Calculated properties

r2SCAN predicts that Zr2WNi (space group #123) has a formation energy of -0.09 eV/atom.
PBEsol predicts that HfV2TaC4 (space group #25) has a formation energy of -0.61 eV/atom.
SevenNet-l3i5 (machine-learned potential) gives Pb2Sn2HgTe5 (space group #8) a formation energy of -0.29 eV/atom.
r2SCAN gives Ti3ZnAl3Si2 (space group #189) a formation energy of -0.44 eV/atom.
PET-OMat-S (machine-learned potential) predicts that PbLaAgSeTe2 (space group Cmcm) has a formation energy of -0.88 eV/atom.
SCAN+rVV10 gives Ti6PtPd (space group #200) a formation energy of -0.66 eV/atom.
rVV10 gives Hf2ZrTiS4Se4 (space group C2/m) a formation energy of -1.43 eV/atom.
PET-OMat-S (machine-learned potential) predicts that Zn2AgGa (space group #123) has a formation energy of 0.00 eV/atom.
LDA predicts that Ba3In2P4 (space group C2/c) (remark: doubtful: it includes the strain energy of another functional's geometry) has a formation energy of -0.82 eV/atom.
HSE06 predicts that HfTiVSi6 (space group #8) has a formation energy of -0.31 eV/atom.
PBEsol predicts that AlGa3Sb3P (space group #160) has a formation energy of -0.16 eV/atom.
r2SCAN predicts that ordered Mg0.5Zn0.5Pd (space group #123) has a formation energy of -0.66 eV/atom.